First-principles data

AuLaGe (P6₃mc), neutral Au vacancy, gold-rich environment
functional: DFT (r2SCAN)
E_form: 1.48 eV

VSiO(PO4)2 (P4/ncc), neutral V vacancy, V-rich
functional: r2SCAN+U
net moment change: 1 μ_B

SnMgCu₂Te₄ (I4̄2m), substitutional Ni on the Sn site, at the chemical potential limit most favorable to the defect
functional: r2SCAN+rVV10 with HSE06 band edges
formation energy ΔEf with the Fermi level at the center of the bandgap: 1.17 eV

CaLaCuAl7 (P4mm), (112) surface, ending in Al over Al and CaLaAl4 and, on the other side, ending in CuAl over CaLaAl4
functional: DFT (r2SCAN)
mean surface energy γ: 1.01 J m⁻²
mean surface stress (fxx + fyy)/2 (tension positive): 1.2 N/m